First-principles data

a free-standing (110) slab of tetragonal (P42/nmc) ZrO2 with 6 cation layers (HF adsorbed on both surfaces at 1 per 26 Å² each, indexed to lattice parameters 3.6, 3.6 and 5.2 Å) was studied in r2SCAN+rVV10 (remark: not checked against measurements; the bare film is only metastable; it may have no barrier to the lower form; only metastable), where its ΔE per adsorbed HF with respect to the clean film (negative when adsorption is favored) equals -2.436 eV.